First-principles data

[PET-OMat-S (machine-learned potential)] 4H-SiC [P63mc], started as P63mc: E_f = -0.26 eV/atom; vs lab value: formation enthalpy -66.6 kJ/mol (4H)